First-principles data

[HSE06-D3(BJ)//r2SCAN+rVV10] clean (010)-oriented α-MoO3 slab, ligand transfer O* + NbCl5 → O-NbCl4* + Cl*, which hands Cl to a top Mo atom (originally bonded to 6 O), periodic surface cell, 1.29 nm² in area (remark: not checked against measurements; other bonds change too; the slab may be too thin): reaction energy (from the separated reactants to the product, at the best site found) = -0.21 eV
[ωB97M-V//ωB97X-D3(BJ)] gas-phase ion-pair formation e⁻ + SiCl4(PMe3) → SiCl3(PMe3)⁺ + Cl⁻ + e⁻ (remark: not checked against measurements): thermochemical threshold energy at 0 K = 5.43 eV
[PBE0-D3(BJ)//ωB97X-D3(BJ)] the gas-phase ion-pair formation e⁻ + NS → N⁺ + S⁻ + e⁻ (remark: not checked against measurements): thermochemical threshold energy at 0 K = 17.43 eV
[ωB97M-V//ωB97X-D3(BJ)] gaseous Mo(NtBu)F2, name: (tert-butylimido)difluoromolybdenum (remark: not checked against measurements): vertical ionization energy = 8.43 eV, adiabatic ionization energy = 7.93 eV, vertical electron affinity = 1.19 eV, adiabatic electron affinity = 1.29 eV, anion vertical detachment energy = 1.34 eV
[HSE06 on r2SCAN geometries] amorphous In-Ga oxide (In:Ga = 2:1), O atom (bonded to 3 In and 1 Ga at 1.96 to 2.42 Å), defect-free, quenched sample 2 (remark: such values missed their lab check; a learned potential made the glass): quadrupole coupling C_Q of ¹⁷O = 3.76 MHz
[PBEsol (partly with r2SCAN force constants) + T-matrix and Boltzmann transport] 3C-SiC (F-43m), interstitial Ti, charge +4, no free-carrier scattering, 1e20 defects/cm³ (remark: the same calculation in r2SCAN missed its lab check on dopants that give free carriers; the defect's scattering is probably a little low; may not be converged in the phonon mesh; from a small supercell, whose images affect the defect strongly): reduction of the lattice thermal conductivity at 300 K = 57 %, added thermal resistivity at 300 K = 2.7 m K/kW
[transition-state theory on r2SCAN+rVV10] Si(110) with H termination away from the reaction site, reaction SiH4(g) → SiH3* + H* (dissociative adsorption) at two top atoms that surface each other across a trough (bare Si and bare Si), slab model with a 1.25 nm² lateral cell (remark: this method missed its lab check on barriers; a barrierless path may exist): log10 of the rate of crossing the barrier in s⁻¹ (from the gas at 1 Torr, per free site, 400 °C) = 3.6, log10 of the rate of crossing the barrier in s⁻¹ (from the gas at 1 Torr, per free site, 600 °C) = 3.7, log10 of the rate of crossing the barrier in s⁻¹ (from the gas at 1 Torr, per free site, 800 °C) = 3.8, log10 of the rate of crossing the barrier in s⁻¹ (from the gas at 1 Torr, per free site, 1000 °C) = 3.9
[PBEsol + transition-state theory with r2SCAN vibrations] hexagonal elemental ruthenium (Ru) (P63/mmc, no. 194), lattice vacancy (V_Ru) (remark: the same calculation in r2SCAN missed its lab check on diffusion in compounds, but not in pure metals): log10 of the defect's own diffusion coefficient in cm²/s at 300 °C (in the basal plane) = -22.4
[r2SCAN+rVV10] wurtzite-structure ZnO with 8.33% of its cation sites occupied by Cd, fully relaxed, single Zn44Cd4O48 SQS: mean Born effective charge of Zn (perpendicular to c) = 2.10 e, mean Born effective charge of Zn (along c) = 2.15 e, mean Born effective charge of Cd (perpendicular to c) = 2.20 e, mean Born effective charge of Cd (along c) = 2.25 e, mean Born effective charge of O (perpendicular to c) = -2.11 e, mean Born effective charge of O (along c) = -2.16 e
[r2SCAN meta-GGA] hexagonal pentatitanium trisilicide (Ti5Si3) (P63/mcm, no. 193), interstitial sodium (Na_i) diffusion: magnetic moment of Na (in the lowest state) = 0.0 μB, relaxation volume (in the lowest state) = 17.6 Å³, shortest Na-Ti distance (in the lowest state) = 2.55 Å, shortest Na-Si distance (in the lowest state) = 3.14 Å
[ωB97X-D3(BJ)] gaseous SrMe2⁻, doublet, anion of: dimethylstrontium: zero-point energy = 1.729 eV
[RPBE//rev-vdW-DF2] reaction Ru(acac)3(g) + 6 Al(CH3CH(CH2)CH3)3(g) → RuAl6(s) + Hacac(g) + 2 CH3CHCHC(CH3)O(g) + 18 CH3C(CH2)CH3(g) + 11/2 H2(g) + 2 H2O(g), Hacac: acetylacetone (enol), acac: acetylacetonate (remark: this method missed its lab check, putting depositions too far uphill): electronic reaction energy = 4.11 eV, reaction free energy with each gas at 1 bar (200 °C) = -13.84 eV, reaction free energy with each gas at 1 bar (300 °C) = -17.13 eV, reaction free energy with each gas at 1 bar (400 °C) = -20.42 eV